Q: What does r²SCAN give for a (10-11)-oriented surface of Ca6MnN5 (calcium manganese nitride) (P6_3/mcm) (terminated by N over Ca and MnN and, on the other side, terminated by Ca over N, N, Ca, Ca and Ca)?
A: The average surface formation energy is 1.06 J m⁻², the ESS − EV (filled surface states) is 0.30 eV, the bulk CBM minus lowest unoccupied surface-state energy is 0.40 eV and the average of the principal surface stresses (mean of both faces, tension positive) is 0.3 N/m.

Task: estimate the r²SCAN result for Al2 C1 N1 Ti4 (0001) (P-3m1) (terminated by Al over Ti and N and, on the other side, terminated by Ti over C).
Answer: average surface formation energy 2.28 J m⁻² and average of the principal surface stresses (mean of both faces, tension positive) 2.5 N/m

Task: estimate the r²SCAN result for ordered CuAlTe0.5S1.5 (11-1) (C2) (terminated by Cu over 2 S and, on the other side, terminated by CuAlTeS over Al).
Answer: average surface formation energy 0.48 J m⁻², ESS − EV (filled surface states) 0.18 eV and average of the principal surface stresses (mean of both faces, tension positive) 0.4 N/m

Task: estimate the r²SCAN result for the (11-20) surface of Y3Mg3PdGa2 (P-62m) (ending in half a plane of Mg over 2 Mg and, on the other side, ending in half a plane of Mg over 2 Y).
Answer: average surface formation energy 1.25 J m⁻² and average of the principal surface stresses (mean of both faces, tension positive) 1.0 N/m

Task: estimate the r²SCAN result for L21 Pd2MnSn (100) (terminated by MnSn over 2 Pd and, on the other side, terminated by 2 Pd over MnSn).
Answer: average surface formation energy 1.44 J m⁻² and average of the principal surface stresses (mean of both faces, tension positive) 1.8 N/m

Task: estimate the r²SCAN result for intermetallic Sc3MgRu2 (001) (P4/mmm) (terminated by Mg over Sc and, on the other side, terminated by Sc over Ru).
Answer: average surface formation energy 0.82 J m⁻² and average of the principal surface stresses (mean of both faces, tension positive) 1.0 N/m

Task: estimate the r²SCAN result for intermetallic TiFePt2 (101) (I4/mmm) (terminated by Ti over Pt and, on the other side, terminated by Pt over Fe).
Answer: average surface formation energy 2.53 J m⁻² and average of the principal surface stresses (mean of both faces, tension positive) 2.2 N/m

Q: What does r²SCAN give for CaCu5-type YbNi5 (10-11) (terminated by Ni over Ni and Ni and, on the other side, terminated by YbNi2 over Ni)?
A: The average surface formation energy is 2.11 J m⁻² and the average of the principal surface stresses (mean of both faces, tension positive) is 1.7 N/m.